Calculated properties

When Cu2CdSiTeS3 (Cm) is calculated with DFT (r2SCAN) (remark: signs depend on the cell's orientation), the e11 is -0.04 C/m², the e12 is -0.06 C/m², the e13 is -0.12 C/m², the e15 is 0.26 C/m², the e24 is -0.23 C/m² and the e26 is -0.04 C/m².

When HoNiSb (F-43m) is calculated with DFT (r2SCAN) (remark: signs depend on the cell's orientation), the e14 is 0.34 C/m².

When SrHfSi2O7 (C2) is calculated with DFT (r2SCAN) (remark: signs depend on the cell's orientation), the e34 is -0.71 C/m² and the e36 is -0.24 C/m².

We ran DFT (r2SCAN) on PtSi3P2 (P1) (remark: signs depend on the cell's orientation) and found that its e31 is -0.05 C/m², its e32 is -0.03 C/m², its e33 is 0.07 C/m², its e34 is -0.17 C/m², its e35 is 0.09 C/m² and its e36 is 0.03 C/m².

When ZnIn2Te3Se (P1) is calculated with r2SCAN+rVV10 and r2SCAN (remark: signs depend on the cell's orientation), the e21 is 0.00 C/m², the e22 is -0.03 C/m², the e23 is 0.00 C/m², the e24 is 0.08 C/m², the e25 is -0.14 C/m² and the e26 is 0.00 C/m².

We ran DFT (r2SCAN) on shortite Na2Ca2(CO3)3 (remark: signs depend on the cell's orientation) and found that its e15 is 0.09 C/m², its e24 is 0.10 C/m², its e31 is 0.10 C/m², its e32 is 0.14 C/m² and its e33 is -0.10 C/m².

When Cu2MgGeSe4 (I-42m) is calculated with DFT (r2SCAN) (remark: signs depend on the cell's orientation), the e14 is -0.07 C/m² and the e36 is -0.07 C/m².

When CaFe2O(BO3)2 (R32) is calculated with r2SCAN+U and HSE06 (remark: signs depend on the cell's orientation), the e11 is -0.31 C/m² and the e14 is 0.07 C/m².

We ran r2SCAN+rVV10 and r2SCAN on wurtz-stannite Ag2CdSnS4 (remark: signs depend on the cell's orientation) and found that its e15 is -0.20 C/m², its e24 is -0.23 C/m², its e31 is -0.20 C/m², its e32 is -0.27 C/m² and its e33 is 0.48 C/m².

We ran r2SCAN and HSE06 on La3CuO6 (Cmc21) (remark: signs depend on the cell's orientation) and found that its e15 is 0.06 C/m², its e24 is 0.04 C/m², its e31 is -0.25 C/m², its e32 is -0.43 C/m² and its e33 is -0.13 C/m².

When ordered ZnSn0.5Si0.5As2 (I-4) is calculated with DFT (r2SCAN) (remark: signs depend on the cell's orientation), the e14 is 0.05 C/m², the e15 is -0.02 C/m², the e31 is -0.03 C/m² and the e36 is 0.11 C/m².

When CsCN7 (cesium 5-azidotetrazolate) (P212121) is calculated with DFT (r2SCAN) (remark: signs depend on the cell's orientation), the e14 is 0.07 C/m², the e25 is 0.00 C/m² and the e36 is 0.01 C/m².